Calculated properties

Nb8Fe in Fmmm (under an applied pressure of 2 GPa) was studied in vdW-DF2, where its mean density of states in a window of roughly ±0.2 eV centred on E_F equals 0.981 states/eV per atom.